formula	case	functional	remark	result
Ir(111) with adsorbed CH₂CCHC	-	optB88-vdW//rev-vdW-DF2	the same calculation in rev-vdW-DF2 missed its lab check	E_f (vs. CH₄(g), H₂(g)) 3.73 eV
low-density a-InGaZnO₄ (4.75 g/cm³) with interstitial O	at a site where it rests at charge 0 as a peroxide ion, with O bonded to Ga at 1.94 Å, Zn at 2.21 Å, and O bonded to Ga at 2.05 Å, In at 2.21 Å, Fermi level at the conduction band minimum, against ½O2	HISS	a learned potential made the glass; not checked against measurements, and a related check on crystals missed; one site in one model; includes a lasting rearrangement of the glass	formation energy in charge state -2 -2.60 eV
Ru(0001) with adsorbed SiCl(CH₃)₂	-	r2SCAN+rVV10//rev-vdW-DF2	the same calculation in rev-vdW-DF2 missed its lab check	formation energy w.r.t. CH₄(g) + SiH₄(g) + HCl(g) + H₂(g) -2.31 eV
Rh(211) with adsorbed CH₂CHC(O)CHCHC	-	rev-vdW-DF2	this method missed its lab check	reaction energy to form it from the gases CH₄, H₂O and H₂ 5.11 eV
SiH₃SiH₂ on Cl/Mo(110) at an Cl precoverage of 8.9 atoms/nm²	1.12 nm² cell	optB88-vdW//rev-vdW-DF2	the same calculation in rev-vdW-DF2 missed its lab check on clean surfaces; an adsorbed state may be short-lived	E_f (vs. SiH₄(g), H₂(g)) 0.07 eV; adsorption energy relative to that on the clean surface (positive = destabilized) 2.16 eV